Calculated properties

| Crystal | Symmetry | Functional | Remark | Magnetization M [μ_B/atom] |
|---|---|---|---|---|
| Lu₂O₂(O₂) | P2₁/c | r2SCAN | - | 0.00 |
| HfZr₃Cu₄ | P4mm | r2SCAN | - | 0.00 |
| Nd₇Mn₉O₂₈ | Pm | r2SCAN+U | 4f moments left out | 0.64 |
| Mg₄V₆N₁₂Te | I4̄3m | r2SCAN | - | 0.00 |
| NdO(OH) | P2₁ | r2SCAN+rVV10 | 4f moments left out | 0.00 |
| Na₁₃Sc₂As₃ | P3̄m1 | r2SCAN | - | 0.00 |
| Sc₃SeS₃ | Cc | r2SCAN | - | 0.00 |
| Li₂Sc₂O | Fd3̄m | r2SCAN+rVV10 | the magnetic order is undecided | 0.28 |
| LiNiCr(PO₄)₂ | Pmma | r2SCAN+U | - | 0.00 |
| V₂PdAu₂N | P3̄m1 | r2SCAN | - | 0.00 |
| Li₂GeS₃ | Imm2 | r2SCAN+rVV10 | - | 0.00 |
| SrCaVMoO₆ | P2₁ | r2SCAN+U | - | 0.00 |
| NaMgScTeSe2 | Imm2 | r2SCAN | - | 0.00 |
| TiNb2O3 | P4/mmm | r2SCAN+U | - | 0.00 |
| TlLa2I2 | P-3m1 | r2SCAN+rVV10 | - | 0.00 |
| SiS | Cmc2₁ | r2SCAN+D4 | - | 0.00 |
| Sr₂Pt₂Au | Cmce | r2SCAN | - | 0.00 |
| Cu3TaTe2Se2 | Cmm2 | HSE06 | - | 0.00 |
| NbReSi | P-62m | PBEsol | - | 0.00 |
| Li₂O₂ | P4₂/mnm | r2SCAN | - | 0.00 |
| ZnInAlO₄ | Cmcm | HSE06 | - | 0.00 |
| Cu₂CdO₄ | P2/c | r2SCAN+rVV10 | - | 0.00 |
| Tl₂ReTcS₄ | P1 | r2SCAN+rVV10 | - | 0.00 |
| Hf4Ta3Mo4Os | Amm2 | r2SCAN | - | 0.00 |